With PBE, we obtain for ordered BaZr$_{0.5}$Ti$_{0.5}$O$_{3}$ (space group Fm-3m, no. 225) (remark: doubtful: the cell and its end members may not have kept one structure) an energy of mixing from BaZrO3 and BaTiO3 in the Pm-3m structure of -2.589 meV/atom.